{"formula": "Zn2RuY", "sg": "P21/m, No. 11", "xc": "r2SCAN", "absorptive part of the interband relative permittivity at 3 eV": 13, "absorptive part of the interband relative permittivity at 5 eV": 6.3}
{"formula": "Al8HfSc3", "sg": "R3m, No. 160", "xc": "r2SCAN", "absorptive part of the interband relative permittivity at 3 eV": 13, "absorptive part of the interband relative permittivity at 5 eV": 10}
{"formula": "Ni9TaY2", "sg": "P4/mmm, No. 123", "xc": "r2SCAN", "absorptive part of the interband relative permittivity at 0.5 eV": 8.6, "absorptive part of the interband relative permittivity at 0.75 eV": 7.2, "absorptive part of the interband relative permittivity at 1 eV": 19, "absorptive part of the interband relative permittivity at 1.25 eV": 27, "absorptive part of the interband relative permittivity at 1.5 eV": 38, "absorptive part of the interband relative permittivity at 2 eV": 39}
{"formula": "AgSc2", "sg": "Pnma, No. 62", "xc": "r2SCAN", "absorptive part of the interband relative permittivity at 3 eV": 11, "absorptive part of the interband relative permittivity at 5 eV": 3.8}
{"formula": "InRu4Sb12", "sg": "Im-3, No. 204", "xc": "r2SCAN", "absorptive part of the interband relative permittivity at 0.5 eV": 48, "absorptive part of the interband relative permittivity at 0.75 eV": 24, "absorptive part of the interband relative permittivity at 1 eV": 12, "absorptive part of the interband relative permittivity at 1.25 eV": 12, "absorptive part of the interband relative permittivity at 1.5 eV": 12, "absorptive part of the interband relative permittivity at 2 eV": 17}
{"formula": "CuPd2Mg", "sg": "I4/mmm, No. 139", "xc": "r2SCAN", "absorptive part of the interband relative permittivity at 0.5 eV": 26, "absorptive part of the interband relative permittivity at 0.75 eV": 39, "absorptive part of the interband relative permittivity at 1 eV": 36, "absorptive part of the interband relative permittivity at 1.25 eV": 32, "absorptive part of the interband relative permittivity at 1.5 eV": 28, "absorptive part of the interband relative permittivity at 2 eV": 16}
{"formula": "Au11CaSi", "sg": "C2/m, No. 12", "xc": "r2SCAN", "absorptive part of the interband relative permittivity at 3 eV": 8.5, "absorptive part of the interband relative permittivity at 5 eV": 5.0}
{"formula": "Ti2Ta3Al3", "sg": "Pmmm", "xc": "r2SCAN", "absorptive part of the interband relative permittivity at 0.5 eV": 75, "absorptive part of the interband relative permittivity at 0.75 eV": 57, "absorptive part of the interband relative permittivity at 1 eV": 47, "absorptive part of the interband relative permittivity at 1.25 eV": 38, "absorptive part of the interband relative permittivity at 1.5 eV": 31, "absorptive part of the interband relative permittivity at 2 eV": 20}
{"formula": "GaTi3N", "sg": "Pm-3m, No. 221", "xc": "r2SCAN", "absorptive part of the interband relative permittivity at 3 eV": 18, "absorptive part of the interband relative permittivity at 5 eV": 7.3}
{"formula": "Ga3Ru4Hf", "sg": "Pmmm, No. 47", "xc": "r2SCAN", "absorptive part of the interband relative permittivity at 0.5 eV": 40, "absorptive part of the interband relative permittivity at 0.75 eV": 30, "absorptive part of the interband relative permittivity at 1 eV": 20, "absorptive part of the interband relative permittivity at 1.25 eV": 16, "absorptive part of the interband relative permittivity at 1.5 eV": 12, "absorptive part of the interband relative permittivity at 2 eV": 10}
{"formula": "NiCoP", "sg": "F-43m, No. 216", "xc": "r2SCAN", "absorptive part of the interband relative permittivity at 3 eV": 12, "absorptive part of the interband relative permittivity at 5 eV": 7.2}
{"formula": "Al5Zn3Sr2", "sg": "Ibam, No. 72", "xc": "r2SCAN", "absorptive part of the interband relative permittivity at 3 eV": 20, "absorptive part of the interband relative permittivity at 5 eV": 4.3}